Simulation summary

With r2SCAN, we obtain for wurtzite-type GaN with calcium substituted on 16.7% and hafnium on 16.7% of the cation sites ((0001) film at +2% biaxial strain, one quasi-random Ga32Ca8Hf8N48 cell, single domain) (remark: not checked against measurements) a piezoelectric constant e33 of 1.77 C/m², a piezoelectric constant e31 of -0.33 C/m², a piezoelectric constant e15 of -0.14 C/m² and a piezoelectric constant e31,f of a clamped film of -1.26 C/m². Calculations on the reaction MoOI2* → MoOI* + I* on Mo(110) with rev-vdW-DF2 yield a Mo-I distance in the transition state (breaking bond) of 3.69 Å, a magnitude of the transition state's imaginary frequency (rigid slab) of 34 cm-1, a net Bader charge on the adsorbate in the transition state of -1.56 e and a zero-point correction to the forward barrier of 0.00 eV.